First-principles data

| Compound | Symmetry | Theory | me* along b [mₑ] | Electron effective mass at 16° from the a axis [mₑ] | Conduction-band effective mass at 16° from the normal to the (001) plane [mₑ] |
|---|---|---|---|---|---|
| Tl2TcI2Br4 | C2/m | r2SCAN+rVV10 | 1.3 | 1.4 | 4.7 |